Simulation summary

Compound & Space group & System & Functional & Shortest In–In distance [Å] & d$_{min}$(In–Co) [Å] & d$_{min}$(In–Si) [Å] & Shortest Co–Co distance [Å] & d$_{min}$(Co–Si) [Å] & Shortest Si–Si distance [Å] \\
\hline
cubic CoSi$_{2}$ & Fm$\bar{3}$m & indium atoms randomly occupying silicon lattice sites, 12.1 per 100 lattice sites, or 18% of the Si sites & DFT (PBEsol) & 2.74 & 2.41 & 2.63 & 2.65 & 2.12 & 2.41 \\